crystal  space group  system  method  remark  result
tetragonal NaLiFe$_{2}$P$_{2}$  P4mm, no. 99  +1% equibiaxial strain in (001), other strain components zero  SCAN  -  theoretical energy band gap 0.00 eV
rhombohedral Li$_{2}$TaSbO$_{6}$  R3, no. 146  strained +1.5% in shear between [0001] and [11$\bar{2}$0]  DFT (PBEsol)  without LO-TO splitting  highest phonon wavenumber at q = 0 (without LO–TO splitting) 848 1/cm
rhombohedral Zn$_{5}$S$_{3}$Se$_{2}$  R3m, no. 160  strained +3% in shear between [11$\bar{2}$0] and [1$\bar{1}$00]  DFT (PBEsol)  -  average electron effective mass 0.14 m0
matlockite-type SrFBr  -  -  PBE+D3(BJ)  -  average electron effective mass 0.33 m0
monoclinic PdPtCo$_{2}$O$_{4}$  C2/m, no. 12  [001] axis strained uniaxially by +1%  PET-OMat-S (machine-learned potential)  -  E$_{strain}$ 0.781 meV/atom; uniaxial tensile stress (negative in compression) 2.342 GPa
orthorhombic Sn$_{3}$VS$_{8}$  Pmm2, no. 25  -  r2SCAN meta-GGA  doubtful: it includes the strain energy of another functional's geometry  heat of formation -0.32 eV per atom
rhombohedral MgZnGe$_{2}$O$_{6}$  R3, no. 146  [11$\bar{2}$0] axis strained uniaxially by +2.4%  DFT (PBEsol)  doubtful  harmonic average of the effective mass of holes over crystal directions 2.162 m0
tetragonal LaTaO$_{4}$  P$\bar{4}$m2, no. 115  lattice fixed to that of LuTaO$_{4}$  DFT (PBEsol)  -  average electron effective mass 0.71 m0
ScGeSbTe4  I-4m2  +1.5% biaxial strain in the (001) plane  DFT (PBE)  -  average of the two in-plane principal stresses (tension taken as positive) 1.805 GPa
monoclinic HfPt$_{2}$Te$_{6}$  C2/m, no. 12  -  optB86b-vdW  -  electronic density of states near the Fermi level (within about 0.2 eV) 0.316 states/eV per atom
VS2  -  sheet  WC  -  average in-plane Young's modulus Y$_{2D}$ 95.52 N/m; maximum local spin moment 0.773 Bohr magnetons
NiSnC  F-43m  -  DFT (PBE)  -  lowest zone-center optical phonon frequency (negative if imaginary) -176.9 1/cm
monoclinic Cd$_{8}$S$_{7}$Se  P2/m, no. 10  -  HSE06 hybrid DFT  -  theoretical energy band gap 0.89 eV
Bi3InS3Se3  R3m  +2% biaxial strain in the (001) plane  DFT-LDA  doubtful: the gap is so narrow that the bands may be inverted  average electron effective mass 0.20 m0
monoclinic InGaN$_{2}$  Cm, no. 8  -  PET-OMat-S (machine-learned potential)  -  volume per atom 13.8 Å³/atom
CdSn3O4  P4mm  -  DFT-LDA  -  harmonic average of the effective mass of holes over crystal directions 1.014 m0